{"formula": "amorphous Si3N4 surface with 4.3 NH2 nm⁻² and 4.3 NH nm⁻²", "case": "reaction N-H* + HfCp(OMe)3 → N-Hf(C5H5)(OMe)2* + MeOH (HfCp(OMe)3 = (cyclopentadienyl)trimethoxohafnium) at a full inhibitor layer of acetic acid (bound by AcOH + NH2* → C2H3O2* + NH3; 4.3 per nm²), 1.16 nm² cell, gas at 10 Pa", "xc": "transition-state theory on r2SCAN+rVV10", "remark": "not checked against measurements; its edge-sharing tetrahedra may be unusually reactive; one patch of a glass that a learned potential made; the slab has a lower form; with estimated vibrations", "log10 of the net rate per site in s⁻¹, ignoring competing reactions (150 °C)": -14.0, "log10 of the net rate per site in s⁻¹, ignoring competing reactions (250 °C)": -12.7, "log10 of the net rate per site in s⁻¹, ignoring competing reactions (350 °C)": -11.7}
{"formula": "elementary step Al(Me-AMD)Cl* → Al(Me-AMD)* + Cl* over the Al–Sc-terminated (111) surface of Al3Sc", "case": "Me-amd: N,N'-dimethylacetamidinate", "xc": "optB88-vdW//rev-vdW-DF2", "remark": "this method puts whole depositions too far uphill", "reaction energy (each species adsorbed separately) [eV]": 0.23}
{"formula": "m-HfO2 (space group P21/c) with substitutional Al at 12.5% and Ti at 6.25% of cation sites plus charge-compensating vacancies at 3.12% of O sites", "case": "stress-free, one quasi-random Hf26Al4Ti2O62 cell", "xc": "r2SCAN+rVV10", "monoclinic angle [degrees]": 99.0, "volume per cation site [Å³]": 33.31}
{"formula": "CH3CH2C(O)CHCHCHC adsorbed on the Ru (0001) facet", "xc": "rev-vdW-DF2", "shortest bond from adsorbate C to surface Ru [Å]": 2.02, "shortest bond from adsorbate O to surface Ru [Å]": 2.06, "longest C-C bond length within the adsorbate [Å]": 1.53, "C-O bond length within the adsorbate [Å]": 1.32}
{"formula": "fcc Cu0.917Ni0.083 with random site occupancy", "xc": "DFT-r2SCAN", "mean Bader charge of Cu [e]": 0.01, "mean Bader charge of Ni [e]": -0.07}
{"formula": "gas-phase reaction [Sc(OEt)3]2 → 2 Sc(OEt)3", "xc": "a collision-limit estimate on PBE0-D3(BJ)", "remark": "not checked against measurements", "log10 of an upper bound on the high-pressure rate constant in s⁻¹ (200 °C)": -6.0, "log10 of an upper bound on the high-pressure rate constant in s⁻¹ (300 °C)": -0.8, "log10 of an upper bound on the high-pressure rate constant in s⁻¹ (400 °C)": 2.8}
{"formula": "reactant complex of the gas-phase ligand exchange AlH(CH3)2 + AlH(CH3)2 → AlH2(CH3) + Al(CH3)3", "case": "singlet", "xc": "ωB97X-D3(BJ)", "Al-C distance (bond that the reaction breaks) [Å]": 1.95, "Al-C Mayer bond order (bond that the reaction breaks)": 1.11, "Al-H distance (bond that the reaction breaks) [Å]": 1.74, "Al-H Mayer bond order (bond that the reaction breaks)": 0.47, "Al-H distance (bond that the reaction forms) [Å]": 1.74, "Al-H Mayer bond order (bond that the reaction forms)": 0.47}
{"formula": "loss of H⁻ from NHBr2 on gas-phase electron attachment to leave neutral NBr2", "xc": "B2GP-PLYP-D3(BJ)//ωB97X-D3(BJ)", "remark": "not checked against measurements", "thermochemical threshold energy at 0 K [eV]": 2.92}
{"formula": "initially bare bixbyite In2O3(111), after adsorbing 10.1 HCl per nm²", "case": "removal of one surface atom as InCl3(g), 1.78 nm² cell", "xc": "r2SCAN+rVV10", "remark": "not checked against measurements; a rebuilt layer, which a real surface needn't reach; an upper bound", "removal energy (at the easiest site found, with any ligands taken from the surface) [eV]": 1.65}
{"formula": "an isolated pair of neutral Li and Ne atoms", "case": "lowest electronic state found, spin-unrestricted", "xc": "scalar-relativistic r2SCAN", "expectation value of S² (1.2 Å apart)": 0.75, "expectation value of S² (1.3 Å apart)": 0.75, "expectation value of S² (1.4 Å apart)": 0.75, "expectation value of S² (1.5 Å apart)": 0.75, "expectation value of S² (1.6 Å apart)": 0.75, "expectation value of S² (1.8 Å apart)": 0.75}
{"formula": "amorphous In-Ga-Zn oxide (In:Ga:Zn = 1:3:2)", "case": "O atom (bonded to 2 Ga and 1 Zn; 2.93 Å from the defect) at an O vacancy holding one H (charge -1; as H on metal; the missing O was bonded to 1 In and 2 Ga; nearest metals Ga at 1.8 Å, Ga at 2.0 Å, Ga at 2.8 Å, In at 3.0 Å and Zn at 3.3 Å)", "xc": "DFT-r2SCAN", "remark": "such values missed their lab check; a learned potential made the glass; metals trap two of the electrons, and in HSE06 such forms are almost never as stable as charge +1; includes a lasting rearrangement of the glass", "quadrupole coupling C_Q of ¹⁷O [MHz]": 4.95, "field-gradient asymmetry η": 0.37}
{"formula": "adlayer of Cp on Hf/N-terminated HfN(100)", "case": "1.54 nm² cell", "xc": "r2SCAN+rVV10//rev-vdW-DF2", "remark": "not checked against measurements; the program warned about an electronic state", "mean formation energy per adsorbate (3.2 per nm², against CH4(g) and H2(g)) [eV]": 4.73, "mean formation energy per adsorbate (3.9 per nm², against CH4(g) and H2(g)) [eV]": 5.03, "mean formation energy per adsorbate (4.5 per nm², against CH4(g) and H2(g)) [eV]": 5.22}
{"formula": "CoSi2 (cobalt silicide)", "sg": "Fm-3m", "case": "fluorite-type structure, under a constant hydrostatic pressure of 4 GPa, in tension along [100], other stresses relaxed, stress and strain counted from the hydrostatic state", "xc": "DFT-PBEsol", "remark": "past the first instability in r2SCAN", "true tensile stress (at 30% tensile strain) [GPa]": 33.3, "true tensile stress (at 32.5% tensile strain) [GPa]": 35.8, "true tensile stress (at 35% tensile strain) [GPa]": 37.9, "true tensile stress (at 37.5% tensile strain) [GPa]": 39.6, "true tensile stress (at 40% tensile strain) [GPa]": 41.1, "true tensile stress (at 42.5% tensile strain) [GPa]": 42.2}
{"formula": "amorphous SiO2 with 2.1 OSiMe3 and 2.1 OH per nm²", "case": "O atom (in C2H4O2; bonded to H and C; donating an H bond to O) of reacted acetic acid (turned into C3H7O2 (with CH3 from the slab, on Si)), coverage 0.69 per nm²", "xc": "HSE06 ΔSCF on r2SCAN+rVV10 geometries", "remark": "its lab check passed, but had no case like this; one small patch, and a learned potential made the glass; the surface is metastable, as it has a lower form; other products may be lower", "core-level O 1s binding energy (from the vacuum level of the adsorbate-free surface, calibrated to one measured line) [eV]": 537.26, "core-level O 1s binding-energy shift (relative to the substrate's own line) [eV]": -0.28}
{"formula": "4H-SiC", "sg": "P63mc", "case": "interstitial Ta, net spin 1 μB at charge 0 and 0 μB at charge -1", "xc": "DFT-HSE06", "remark": "such barriers missed their lab check, and real ones can be far lower", "classical capture barrier from the configuration-coordinate curves (electron capture at charge 0) [eV]": 0.00, "Marcus capture barrier (electron capture at charge 0) [eV]": 0.00}
{"formula": "hydroxylated monoclinic ZrO2(001), with 7.5 bridging OH per nm²", "case": "surface Zr atom (bonded to 7 O; 1.5 Å below the surface's top heavy atom; one of 4 alike)", "xc": "PBEsol ΔSCF on r2SCAN+rVV10 geometries", "remark": "its lab check passed, but had no case like this; its calibration, in a metal, may not carry over; less sure for a transition metal in a compound", "core-level Zr 3d5/2 binding energy (from the vacuum level, calibrated to one measured line) [eV]": 186.38}